{"compound": "slab model of the monoclinic HfO2 (010) surface (P21/c, free-standing, 6 cation layers)", "system": "1-by-2 cell, both faces clean", "method": "HSE06 on r2SCAN+rVV10 geometries", "remark": "not checked against measurements; the k-mesh can miss a band edge", "E_vac − E_CBM(bulk) averaged over both faces [eV]": 3.37}